Simulation summary

Calculations on the point defect V_F⁰ (site 3 of 4) in a sheet of BaPbSn₂F₈ (calculated in a cell of 24 atoms) with DFT (PBE) yield a total spin moment m_s of the cell of 1 μB and a maximum local spin moment of 0.085 μB. With DFT (PBE), we obtain for C15 YIr₂ (remark: doubtful: the average over energy may be far from the value at the Fermi level itself, and can even change the other way) a density of electronic states g(E) within roughly 0.4 eV on either side of the Fermi level of 0.719 states/eV per atom.